1. Hf0.5Zr0.5O2 (Pca2₁) doped with Si at 6.25% of the cation sublattice, (111) epitaxial film, biaxial strain of -1%, alloy modelled by one Hf15Zr15Si2O64 SQS, spatially uniform switching via a tetragonal structure: r2SCAN (remark: not checked against measurements; the tetragonal structure is distorted) switching barrier 17.3 meV per formula unit, energy of the reversed state relative to the start, with the dopants left in place 10.7 meV per formula unit, spontaneous polarization (half the charge switched along c) 38.7 μC/cm²
2. wurtzite Ga0.75Sc0.25N with In on 16.7% of the cation sites, stress-free, one quasi-random Ga28Sc12In8N48 cell, lowest unconstrained path found for polarization reversal in 48 formula units: PBEsol (remark: not checked against measurements) switching barrier 85.4 meV per formula unit